When Ca2NI(11-20) (#166) (slab thickness = 3.8 Å) is calculated with LDA, the E_vac − E_CBM is 2.1 eV.
We ran PBE on SnSi5(11-20) (#156) (H-capped slab of thickness 5.9 Å) and found that its E_vac − E_CBM is 3.4 eV.
When SnSi3C4(11-20) (#156) (slab thickness = 6.4 Å) is calculated with HSE06, the E_vac − E_CBM is 4.0 eV.
We ran HSE06@PBE on a sheet of ZnH2O2 and found that its E_vac − E_CBM is 1.4 eV.
We ran PBEsol on HfTiO4(001) (#13) (slab thickness = 7.6 Å) and found that its E_vac − E_CBM is 3.7 eV.
When a 2D sheet of BiSbSeTe2 (#12) (1-layer slab) is calculated with PBE+D3, the E_vac − E_CBM is 4.4 eV.
We ran PBEsol on TiSiN2O(010) (#9) (slab thickness = 5.8 Å) and found that its E_vac − E_CBM is 3.3 eV.
We ran revTPSS on the (10-10) surface of w-BN (P63mc) (11.1 Å film) and found that its E_vac − E_CBM is 2.5 eV. Measurements on BN (cubic, F-43m) find an electron affinity of -0.3 eV.
When the (110) surface of CdZnTe2 (I-42d) (4.5 Å film) is calculated with HSE06@PBE, the E_vac − E_CBM is 2.9 eV.
We ran HSE06@PBE on a 2D sheet of HgSbSe2S (remark: doubtful) and found that its E_vac − E_CBM is 4.6 eV.
When the (010) surface of BaSrCuO3 (Imm2) (8.1 Å film) is calculated with PBEsol, the E_vac − E_CBM is 2.7 eV.
We ran PBE on the neutral selenium vacancy (VSe) (next to 2 Bi and 1 Sc) in a sheet of ScBiSSeTe (20-atom simulation cell) (remark: doubtful) and found that its E_vac − E_CBM is 4.8 eV.
We ran PBE on wurtzite ZnS(10-10) (slab thickness = 10.0 Å) and found that its E_vac − E_CBM is 3.8 eV. Measurements on ZnS (cubic, F-43m) find an electron affinity of 3.9 eV (298 K).
When a sheet of Pt2PBr (R3m) (2 layers) is calculated with PBE (remark: doubtful), the E_vac − E_CBM is 5.1 eV.
We ran PBEsol on In5NP3As(010) (#44) (slab thickness = 6.1 Å) and found that its E_vac − E_CBM is 4.7 eV.
We ran PBE on Ga4AlAs5(010) (#8) (slab thickness = 6.1 Å) and found that its E_vac − E_CBM is 4.7 eV.
When the (11-20) surface of wurtzite CuCl (P63mc) (7.5 Å film) is calculated with PBE+D3(BJ), the E_vac − E_CBM is 3.9 eV.
We ran MS2 on a sheet of GaS (P63mc) (3 layers) and found that its E_vac − E_CBM is 3.8 eV.
We ran PBE+D3(BJ) on a 2D sheet of LaYGeI2 (#160) (layer count 2) (remark: doubtful) and found that its E_vac − E_CBM is 4.7 eV.
We ran PBE on wurtzite SiGe(11-20) (H-capped slab of thickness 11.9 Å) and found that its E_vac − E_CBM is 3.3 eV.
When the (11-20) surface of InAlN2 (P3m1) (6.6 Å film) is calculated with PBE, the E_vac − E_CBM is 4.4 eV.
We ran LDA on a 2D sheet of rhombohedral MoS2 (layer count 4) (remark: doubtful) and found that its E_vac − E_CBM is 4.5 eV. As measured, MoS2 (P63/mmc) has an electron affinity of 4 eV.
We ran PW91 on CaCd2As2(11-20) (#164) (slab thickness = 8.9 Å) and found that its E_vac − E_CBM is 3.9 eV.
We ran rev-vdW-DF2 on a 2D sheet of Sn3Ge5S4Se4 (#6) (1-layer slab) (remark: doubtful) and found that its E_vac − E_CBM is 4.1 eV.
When SnGeSi(001) (#12) (H-capped slab of thickness 10.6 Å) is calculated with HSE06, the E_vac − E_CBM is 3.5 eV.
We ran PBEsol+D3 on a (110) slab of Si2N2O (approx. thickness 14 Å, As instead of the outermost N) and found that its E_vac − E_CBM is 4.5 eV.
When MgGeAs2(010) (#33) (slab thickness = 12.6 Å) is calculated with PBEsol+D3, the E_vac − E_CBM is 4.2 eV.
When a 2D sheet of PdPtBrCl3 is calculated with PBEsol, the E_vac − E_CBM is 4.9 eV.
We ran PBEsol on the (11-20) surface of InGaO3 (R3c) (5.3 Å film) and found that its E_vac − E_CBM is 5.4 eV.
We ran PBEsol on Si(111) (H-capped slab of thickness 12.5 Å) and found that its E_vac − E_CBM is 3.9 eV.
When Mg3SSe2(10-10) (#164) (slab thickness = 9.8 Å) is calculated with HSE06@PBE, the E_vac − E_CBM is 3.4 eV.
We ran PBEsol+D3 on a 2D sheet of CdCl2 (#166) (layer count 2) and found that its E_vac − E_CBM is 4.0 eV.